First-principles data

Crystal & Case & Theory & Remark & Dopant or impurity segregation energy, bulk Cu substitutional site as zero (negative if trapped) [eV] \\
\hline
Pd at the Σ5 (210)[001] symmetric tilt grain boundary in fcc Cu & substituting on the most open Cu site, one solute atom per 0.86 nm² & DFT (r2SCAN) & this method missed its lab check & -0.35 \\